Calculated properties

compound; space group; method; disagreement between the RPA's formation energy and the functional's [eV per atom]
cubic TiSrO3; -; derived from r2SCAN and from the RPA on formation and cohesion (on r2SCAN's orbitals); 0.05
NiBaC2; P4/mmm; derived from PBEsol and from the RPA on formation and cohesion (on r2SCAN's orbitals); 0.11
VTaO4F2; P1; derived from r2SCAN and from the RPA on formation and cohesion (on r2SCAN's orbitals); 0.22
Ni3CuAl4; P4/mmm; derived from r2SCAN and from the RPA on formation and cohesion (on r2SCAN's orbitals); 0.05